{"formula": "clean Si(001)-2×1", "case": "band of the symmetric Ge-H stretch of GeH2 bonded to Ge (one mode per cell) at the reacting site after the step Ge2H6(g) → Ge2H5* + H* (at neighbouring atoms of two dimers in one row (bare Si and bare Si)), 2.4 nm² cell", "xc": "rev-vdW-DF2", "remark": "not checked against measurements; the product may have lower forms", "out-of-plane IR intensity per cell [km/mol]": 21}